First-principles data

## wurtzite indium bismuthide, Sn_Bi, site fraction 1/18
r²SCAN results
lattice constant a: 4.747 Å
c-axis length: 7.860 Å
average distance from the dopant site to its 4 nearest neighbors: 2.810 Å
volumetric strain based on volume per atom: -0.614 %

## La4RhAg3 (Pmm2)
PBEsol results
remark: doubtful: the k-mesh, or the interpolation on it, may be too coarse
lattice constant a: 3.965 Å
unit cell dimension b: 4.817 Å
c-axis length: 10.99 Å

## Bi3O4Br (P4/mmm), Ge substituting for Bi (8-fold site), 1 in 12
r²SCAN results
lattice constant a: 3.938 Å
c-axis length: 9.464 Å
average distance from the dopant site to its 8 nearest neighbors: 2.579 Å
volumetric strain based on volume per atom: 0.704 %

## HfZr2O (Pnna)
r²SCAN results
lattice constant a: 5.653 Å
unit cell dimension b: 5.165 Å
c-axis length: 9.752 Å